Simulation summary

DFT (PBEsol) predicts that scandium orthoniobate [P-4m2] has a formation energy of -3.08 eV/atom.
r2SCAN meta-GGA gives chalcopyrite CuGaS2 [I-42d] (started as Cc) a formation energy of -0.73 eV/atom.
PW91 predicts that vanadium(II) selenide [Fm-3m] (initially R-3m) (remark: not the ground state; doubtful: it includes the strain energy of another functional's geometry) has a formation energy of -0.29 eV/atom.
DFT (PBE) gives In3GaAl2N6 [P3m1] (remark: doubtful: it includes the strain energy of another functional's geometry) a formation energy of -0.36 eV/atom.
MACE-MPA-0 (machine-learned potential) predicts that In2AlN3 [P63mc] has a formation energy of -0.37 eV/atom.
DFT (PBE) gives ZrTiN2 [P-6m2] a formation energy of -1.33 eV/atom.
PET-OMat-S (machine-learned potential) predicts that Ru3RhAl4 [Im-3m] has a formation energy of -0.76 eV/atom.
PET-OMat-S (machine-learned potential) predicts that ordered In0.5Ga0.25Al0.25N [Ama2] has a formation energy of -0.42 eV/atom.